DFT results

When the KCdSbCl6(11-20) surface [P312, no. 149] (3.4 Å thin film) is calculated with N12-SX, the calculated smallest valence-to-conduction band gap at the same k-point is 3.307 eV.